Cu3Ga2Pt4 (#12) by r²SCAN -> interband ε2 (3 eV) 9.3, interband ε2 (5 eV) 6.9
B4Ho (#127) by r²SCAN -> interband ε2 (0.5 eV) 52, interband ε2 (0.75 eV) 46, interband ε2 (1 eV) 28, interband ε2 (1.25 eV) 16, interband ε2 (1.5 eV) 9.9, interband ε2 (2 eV) 7.3
AgAlGa2Sc4 (#166) by r²SCAN -> interband ε2 (0.5 eV) 22, interband ε2 (0.75 eV) 15, interband ε2 (1 eV) 21, interband ε2 (1.25 eV) 25, interband ε2 (1.5 eV) 28, interband ε2 (2 eV) 22
Ge4Ni4Sc5Si2 (#71) by r²SCAN -> interband ε2 (3 eV) 15, interband ε2 (5 eV) 9.2
Au4Bi3Pd2 (#12) by r²SCAN -> interband ε2 (3 eV) 15, interband ε2 (5 eV) 6.3
Ca6Al2Bi (Immm) by r²SCAN -> interband ε2 (0.5 eV) 53, interband ε2 (0.75 eV) 27, interband ε2 (1 eV) 21, interband ε2 (1.25 eV) 22, interband ε2 (1.5 eV) 18, interband ε2 (2 eV) 13
Bi2GaMg (#123) by r2SCAN+rVV10 -> interband ε2 (0.5 eV) 79, interband ε2 (0.75 eV) 39, interband ε2 (1 eV) 23, interband ε2 (1.25 eV) 21, interband ε2 (1.5 eV) 26, interband ε2 (2 eV) 20
Ge2IrSe2Te2 (#12) by r2SCAN+rVV10 -> interband ε2 (3 eV) 11, interband ε2 (5 eV) 12
La5Sn (#12) by r²SCAN -> interband ε2 (0.5 eV) 100, interband ε2 (0.75 eV) 64, interband ε2 (1 eV) 51, interband ε2 (1.25 eV) 42, interband ε2 (1.5 eV) 32, interband ε2 (2 eV) 21
Au2BaBi2 (#129) by r2SCAN+rVV10 -> interband ε2 (3 eV) 14, interband ε2 (5 eV) 7.1
Ga8In3 (#71) by r²SCAN -> interband ε2 (0.5 eV) 122, interband ε2 (0.75 eV) 90, interband ε2 (1 eV) 65, interband ε2 (1.25 eV) 52, interband ε2 (1.5 eV) 44, interband ε2 (2 eV) 37
GaMnPdZn (#216) by r²SCAN -> interband ε2 (3 eV) 11, interband ε2 (5 eV) 9.8
AlAuGa2Sr (#44) by r²SCAN -> interband ε2 (0.5 eV) 34, interband ε2 (0.75 eV) 21, interband ε2 (1 eV) 19, interband ε2 (1.25 eV) 19, interband ε2 (1.5 eV) 22, interband ε2 (2 eV) 22
Al3CaNi (#11) by r²SCAN -> interband ε2 (3 eV) 14, interband ε2 (5 eV) 6.0
As2MnRbRu (#119) by r²SCAN -> interband ε2 (0.5 eV) 13, interband ε2 (0.75 eV) 8.7, interband ε2 (1 eV) 9.2, interband ε2 (1.25 eV) 10, interband ε2 (1.5 eV) 12, interband ε2 (2 eV) 9.4
Sc5RhIn4 (P4/mmm) by r²SCAN -> interband ε2 (0.5 eV) 44, interband ε2 (0.75 eV) 29, interband ε2 (1 eV) 25, interband ε2 (1.25 eV) 21, interband ε2 (1.5 eV) 18, interband ε2 (2 eV) 16